Calculated properties

compound & space group & method & result \\
\hline
AgO4RbSe & P63, no. 173 & r²SCAN & me* in the ab plane 0.45 m_0; electron effective mass along [001] 0.57 m_0 \\
GeO6Sr2Zr & Fm-3m, no. 225 & r²SCAN & Zr 4d orbital occupancy per atom 1.9; occupied Zr 4d band center relative to the valence band maximum -3.23 eV; Ge 4s orbital occupancy per atom 0.6; occupied Ge 4s band center relative to the valence band maximum -7.38 eV; Ge 4p orbital occupancy per atom 0.9; occupied Ge 4p band center relative to the valence band maximum -4.54 eV \\
KCuTiSe3 & P21/m & r²SCAN & average partial charge on potassium by Bader partitioning 0.82 e; average partial charge on copper by Bader partitioning 0.35 e; average partial charge on titanium by Bader partitioning 1.73 e; average partial charge on selenium by Bader partitioning -0.97 e \\
Ca2Sn & Pnma, no. 62 & r²SCAN & single-crystal elastic constant C44 20.4 GPa; single-crystal elastic constant C55 19.3 GPa; single-crystal elastic constant C66 29.1 GPa \\